Computed values

- Sc2Se3 [Pnma], (001)-plane biaxial strain: +1.5%: PBE0+SOC calculated band gap E_g 1.51 eV; vs experiment: unstrained Sc2Se3 (Fddd): band gap 2.13 eV
- Cs2LiInF6 [P-3m1], +2.25% [11-20]/[0001] shear strain: hybrid DFT (HSE06) calculated band gap E_g 7.72 eV
- Ba6GeO8 [Fm-3m]: HLE17 calculated band gap E_g 2.13 eV
- Mg2Pb3 [R-3m], +3.6% shear strain between [0001] and [11-20]: rVV10 calculated band gap E_g 0.00 eV
- ordered PbGe0.5Si2.5 [P3m1], lattice fixed to that of Sn2GeSi5: r2SCAN-L calculated band gap E_g 0.00 eV
- β-SeO2 [Pmc21], -0.8% biaxial strain in the (001) plane: r2SCAN+D3(BJ) calculated band gap E_g 4.24 eV
- CaRu2P2 [I4/mmm]: hybrid DFT (HSE06) calculated band gap E_g 0.00 eV
- InAl2NAs2 [I-4m2], +3% biaxial strain in (001), no Poisson relaxation: DFT (r2SCAN) (remark: doubtful: the gap is so narrow that the bands may be crossed or inverted) calculated band gap E_g 0.11 eV